Computed values

| crystal | space group | system | functional | remark | result |
|---|---|---|---|---|---|
| Ga substituting for W in amorphous W$_2$N | - | mean value over the sites sampled | r²SCAN | not checked against measurements; a learned potential made the glass | substitutional defect formation energy (bulk Ga and bulk W reservoirs) -0.25 eV |
| N at the Σ3(112)[1$\bar{1}$0] symmetric tilt GB in fcc Rh | - | interstitial, 2.83 solute atoms/nm² | r²SCAN | the solute changed the boundary's structure | closest N-Rh approach 1.98 Å; nitrogen solute charge by Bader partitioning -0.85 e; increase in normal expansion over the pure, solute-free grain boundary 0.18 Å |
| monoclinic (P21/c) Hf0.5Zr0.5O2 with La on 6.25% of the cation sites and compensating vacancies on 1.56% of the O sites | - | clamped to the polar phase's (001) plane at +2% biaxial strain, in its own lowest orientation, one quasi-random Hf15Zr15La2O63 cell | HSE06 on r2SCAN+rVV10 geometries | not checked against measurements | highest occupied level relative to that of the polar Pca2_1 film, aligned at the anions 0.07 eV; conduction-band-minimum shift from the polar Pca21 film's value, anion-aligned 0.13 eV |
| amorphous InGaZnO_x (In/Ga/Zn molar ratio 1/3/6) | - | O atom (bonded to 1 In and 3 Zn; to 1 In and 2 Zn without the defect; 3.38 Å from the defect) at interstitial H (charge +1; as a hydroxyl; nearest metals Zn at 2.5 Å, Zn at 2.7 Å, In at 2.7 Å, Zn at 2.7 Å and Ga at 2.8 Å) | LAK on r2SCAN geometries | such values missed their lab check; a learned potential made the glass; includes a lasting rearrangement of the glass | ¹⁷O quadrupole coupling C_Q (eQV_zz/h) 2.14 MHz |
| 4H-carborundum | - | Cd$_{\mathrm{Si}}$, hexagonal Si site, spin moment 2 μB in charge state 0 and 1 μB in charge state -1 | HISS + one-dimensional multiphonon theory with HSE06 coupling | from an extrapolated curve; other routes probably dominate; such values missed their lab check badly, and real capture can be far faster | direct multiphonon hole capture cross-section at room temperature, charge state -1 5.7e-17 cm² |
| dissociation step *(CH3)2NNH2 → *N(CH3)2 + *NH2 on the (0001) facet of Ru | - | - | optB88-vdW//rev-vdW-DF2 | not checked against measurements | energy change of the surface reaction, each species adsorbed on its own -1.44 eV |
| amorphous In-Zn oxide (In:Zn = 1:1) | - | 10 non-hydroxyl O atoms (those within 4 Å of the defect) at interstitial H (charge -1; as a hydroxyl; nearest metals In at 2.7 Å, In at 2.7 Å, In at 2.9 Å, In at 3.1 Å and Zn at 3.1 Å) | r²SCAN | not checked against measurements; a learned potential made the glass; it may ionize in a larger cell; metals trap two of the electrons, and in HSE06 such forms are almost never as stable as charge +1; includes a lasting rearrangement of the glass; without the cell's charged background, about 0.2 eV higher per unit of positive charge | average O 1s XPS binding-energy shift (initial-state approximation, referenced to the same atoms without the defect) -0.15 eV |
| MoO$_2$Cl$_2$ on clean β-Ga$_2$O$_3$(010) | - | molecularly adsorbed at 0.73 per nm² | rev-vdW-DF2//r2SCAN+rVV10 | not checked against measurements; the surface is metastable, as it has a lower form; at best metastable, as a reacted form is lower in r2SCAN+rVV10 | E$_{slab}$+ads − E$_{slab}$ − E$_{ads}$,free -2.76 eV |
| hexagonal Lu$_5$Ge$_3$C | P6$_3$/mcm | r²SCAN geometry | HSE06 | - | (ρ₀λ)_a, constant mean free path 55.8 ×10⁻¹⁶ Ω m²; ρλ along the c axis at constant λ 14.7 ×10⁻¹⁶ Ω m²; ratio λ/⟨σ⟩ of mean free path to direction-averaged conductivity (constant λ) 28.8 ×10⁻¹⁶ Ω m² |
| oxidative reaction of CH3C(O)OOH with the Si–Si linkage of the silicon model cluster SiF$_3$–Si(SiH$_3$)$_3$ in aqueous medium | - | 3 extra explicit H2O, [etchant] = 1 M, multistep oxidation pathway | ωB97M-V/SMD//B3LYP-D4 | this method missed its lab check | ΔG‡ at 25 °C (maximum rise in G from the reactants or any prior minimum) 47.3 kJ mol⁻¹; common logarithm of the transition-state theory (TST) rate per bond per second in 1 molar etchant at 25 °C 4.5; decimal logarithm of the second-order Eyring rate coefficient per bond in dm³ mol⁻¹ s⁻¹ at 25 °C and infinite dilution 4.5 |
| low-density non-crystalline InGaZnO$_4$ (mass density 5.53 g/cm³) | - | O atom (bonded to 1 In, 1 Ga and 2 Zn; 2.92 Å from the defect) at interstitial H (charge +1; as a hydroxyl; nearest metals Zn at 2.5 Å, In at 2.6 Å, In at 2.6 Å, In at 2.7 Å and Ga at 2.9 Å) | r²SCAN | not checked against measurements; a learned potential made the glass; without the cell's charged background, about 0.2 eV higher per unit of positive charge; with the core hole its sign may differ | initial-state chemical shift of the O 1s binding energy from its mean in the defect-free film 0.09 eV; defect-induced initial-state shift in the O 1s binding energy of the same atom 0.02 eV |
| amorphous In-Ga-Zn oxide (In:Ga:Zn = 5:1:3) | - | O atom (bonded to 3 In; 3.42 Å from the defect) at an O vacancy (charge 0; the missing O was bonded to 3 In and 1 Zn; nearest metals In at 1.7 Å, In at 1.9 Å, Zn at 2.2 Å, In at 2.7 Å and In at 3.5 Å) | r²SCAN | not checked against measurements; a learned potential made the glass; with the core hole its sign may differ | initial-state chemical shift of the O 1s binding energy from its mean in the defect-free film -0.15 eV; defect-induced initial-state shift in the O 1s binding energy of the same atom -0.11 eV |
| cubic iridium (Ir) | Fm$\bar{3}$m | pair of carbon and nitrogen interstitials, 108-site supercell, pair separation 3.36 Å, 1 common host neighbor, C coordinated by 6 Ir and N by 4 Ir | r²SCAN | not checked against measurements; may not be converged with the cell's size | pair binding energy (positive when binding is favorable) -0.186 eV |
| monoclinic hafnium(IV) oxide | - | In hopping between interstitial positions, path: the lowest for long-range travel within one plane, charge +1 | HSE06 | a rival form or path lies close; not checked against measurements | lowest principal value of the elastic dipole difference, saddle point minus orientation-averaged ground state (positive = expansive) 1.2 eV; middle principal value of the elastic dipole difference between the transition state and the orientational average of the ground state, positive for expansion 8.0 eV; max. principal value of the migration dipole tensor, transition state minus orientational average of the ground state (> 0 for expansion) 16.7 eV |
| gaseous S(O)H2 | - | name: dihydridooxosulfur | ωB97X-D3(BJ) | - | ZPE 0.586 eV |
| lithium- and boron-codoped wurtzite ZnO, with 8.33% and 8.33% of cation sites occupied, respectively | - | zero pressure, one Zn$_{40}$Li$_4$B$_4$O$_{48}$ SQS | LDA | the same calculation in HSE06 missed its lab check | theoretical energy band gap (counting any defect levels) 1.01 eV |
| N$_2$H$_4$* dissociation to NH$_2$NH* + H* at the (111) surface of molybdenum | - | - | r2SCAN+rVV10//rev-vdW-DF2 | the same calculation in rev-vdW-DF2 missed its lab check | E$_a$ from the adsorbed reactant 0.47 eV; transition-state energy referenced to the vapour-phase reactant -1.14 eV |
| the gas-phase dissociative ionization e⁻ + SiMe(NH2)3 → SiMe(NH2)2⁺ + NH2 + 2 e⁻ | - | - | ωB97M-V//ωB97X-D3(BJ) | not checked against measurements | thermochemical onset at 0 K 10.12 eV |
| bare α-Al2O3(0001) | - | O atom (bonded to C, and to Al of the surface) of intact adsorbed acetone, coverage 0.73 per nm² | HSE06 ΔSCF on r2SCAN+rVV10 geometries | less sure, as electrons probably drifted into a level that the hole pulls down | BE(O 1s) relative to E$_{vac}$ of the surface prior to adsorption (single-line experimental calibration) 539.05 eV; ΔBE(O 1s) vs. the substrate peak 3.82 eV |
| H-covered Si(001)-2×1, strained by −1.5% in its plane | - | reaction Si3H8(g) + H* → SiH3* + Si2H6(g) (exchange with a surface group; the molecule's Si atom gives one of its own H atoms to the leaving group, and takes the surface's) at a surface Si atom, 2.29 nm² cell | r2SCAN+rVV10 | - | ZPE correction to the activation barrier, relative to the adsorbed state -0.06 eV; ZPE correction to the transition state energy, referenced to the separated reactants -0.03 eV; ZPE(adsorbed state before reaction) − ZPE(separated reactants) 0.04 eV; ZPE contribution to the overall reaction energy, with reactants and products both at infinite separation 0.00 eV |
| gas-phase dissociative ionization e⁻ + SiHEt2 → SiEt2⁺ + H + 2 e⁻ | - | - | r2SCAN-D4//ωB97X-D3(BJ) | not checked against measurements | thermochemical onset at 0 K 10.25 eV |
| Si-doped Ge (Fd-3m, 3.4×10²⁰ cm⁻³, 0.781 at.% substitutional Si) | - | periodic arrangement of neutral dopant atoms, undoped bulk r2SCAN cell dimensions, without spin-orbit coupling, E$_{CBM}$ evaluated at L | r²SCAN | not checked against measurements | ΔE$_V$ on doping (host-core aligned) -0.005 eV; fraction of spectral weight preserved at the valence band edge 100 %; VBM weight on Si 0.5 %; energy shift of the bottom of the conduction band on doping, with the cores of the host atoms lined up 0.001 eV; retained spectral weight at the conduction band minimum (CBM) 100 %; Si character at the bottom of the conduction band 0.7 % |
| hexagonal gallium mononitride | - | V$_{\mathrm{Ga}}$-V$_{\mathrm{N}}$ pair, charge -1, spin 1/2, about C1 symmetry, nucleus: Ga with 4 N at 1.93 to 1.95 Å, 1.93 Å from the atom with the most spin | HSE06 | the isotropic part lacks core polarization | ⁶⁹Ga A-tensor eigenvalue of least magnitude -89.0 MHz; intermediate-magnitude principal value of the ⁶⁹Ga hyperfine tensor -97.5 MHz; gallium-69 hyperfine parameter along the principal axis of strongest coupling -101 MHz |
| amorphous SiO$_2$ surface bearing 4.1 OH groups per nm² | - | reaction O-[C6H15Si]* + HfCl4 → O-HfCl3* + [C6H15Si]Cl at a full inhibitor layer of butyl(dimethylamino)dimethylsilane (bound by SiMe2(nBu)(NMe2) + H* → SiC6H15* + C2H7N; 2.1 per nm²), 1.45 nm² surface unit cell, gas-phase pressure of 10 Pa | transition-state theory on ωB97M-V//r2SCAN+rVV10 | not checked against measurements; one patch of a glass that a learned potential made; the slab has a lower form; with estimated vibrations | log10 of the first-order rate constant for reaction of the adsorbed species, in s⁻¹, at 250 °C -6.4 |
| bare Mo(110) versus amorphous SiO2 with 4.1 F per nm² | - | initial uptake of MoCl5 after the inhibitor aniline (100 Pa; a layer with a one-molecule gap in each cell wherever it stays), P$_{prec}$ = 10 Pa | transition-state theory on r2SCAN+rVV10 (no better than guessing on published processes) | this method missed its lab check on sticking probabilities; first steps on ideal surfaces, not a film's selectivity; one patch of a glass that a learned potential made; the limits are for a further step that takes 1 s or no time; the slab has a lower form; this approach missed its lab check on selectivity; uptake on Mo(110) may be too high | lower limit of log10 of the uptake rate on Mo(110) over that on fluorinated SiO2 (250 °C) 10.7; lower limit of log10 of the uptake rate on Mo(110) over that on fluorinated SiO2 (400 °C) 9.4; lower limit of log10 of the uptake rate on Mo(110) over that on fluorinated SiO2 (550 °C) 8.6; upper limit of log10 of the uptake rate on Mo(110) over that on fluorinated SiO2 (250 °C) 13.8; upper limit of log10 of the uptake rate on Mo(110) over that on fluorinated SiO2 (400 °C) 14.8; upper limit of log10 of the uptake rate on Mo(110) over that on fluorinated SiO2 (550 °C) 15.4 |
| gaseous RuCpEt⁺ | - | doublet, cation of: (cyclopentadienyl)(ethyl)ruthenium | ωB97X-D3(BJ) | - | ZPE 4.092 eV |
| Nb adatom on porous free-standing graphene lacking one six-atom ring, with 6 in-plane O atoms taking the place of the rim atoms | - | as adsorbed | r2SCAN+rVV10 | this method missed its lab check | distance from the sheet's mid-plane 0.00 Å |
| amorphous In-Ga-Zn oxide (In:Ga:Zn = 2:1:3) | - | 12 Ga atoms, defect-free, quenched sample 2 | r²SCAN | not checked against measurements; a learned potential made the glass | standard deviation of the initial-state Ga 1s core-level shift across atoms 0.18 eV; lowest initial-state Ga 1s BE shift relative to the site average -0.29 eV; ΔBE_max(Ga 1s) (initial-state approximation, referenced to the site average) 0.34 eV |
| cubic ordered In$_{0.75}$Al$_{0.25}$As | P$\bar{4}$3m | Cr$_{\mathrm{In}}$, alloy with an ordered atomic arrangement | HSE06 | this method missed its lab check on levels | zero-phonon line for hole capture in charge state -1 0.54 eV; lattice relaxation energy for hole capture by the -1 charge state 0.18 eV; average phonon energy for hole capture in charge state -1 22 meV; lower bound on the Huang–Rhys factor S for hole capture in charge state -1 8.1; classical hole capture barrier from the configuration coordinate diagram (initial charge -1) 0.18 eV; peak emission energy E$_{em}$ for hole capture at charge -1 (if radiative) 0.36 eV |
| bare W(110) | - | tetrakis(dimethylamido)hafnium adsorbed on a full inhibitor layer of (dimethylamino)trimethylsilane (bound by SiMe3(NMe2) → SiC5H14N* + ½ H2; 2.0 per nm²), 1.48 nm² cell | transition-state theory on optB88-vdW//r2SCAN+rVV10 | not checked against measurements; with estimated vibrations | log10 k$_{des}$ (k$_{des}$ in s⁻¹) for desorption of the intact molecule at 150 °C 9.8; log10 k$_{des}$ (k$_{des}$ in s⁻¹) for desorption of the intact molecule at 250 °C 11.6; log10 k$_{des}$ (k$_{des}$ in s⁻¹) for desorption of the intact molecule at 350 °C 12.8 |
| AlN(0001), with NH2 on three in four of the top Al atoms and NH3 on the rest | - | dichlorobis(cyclopentadienyl)hafnium adsorbed, 1.00 nm² cell | r2SCAN+rVV10 | not checked against measurements; the polar slab has an unscreened field | molecular adsorption energy (negative if bound) -0.75 eV |
| nickel (111) surface with adsorbed SiH$_3$ | - | simulation cell of 0.85 nm² in the surface plane | rev-vdW-DF2 | - | work function at a coverage of 4.7 per nm² 4.31 eV; average Bader charge per adsorbate at a coverage of 4.7 nm⁻² 0.17 e |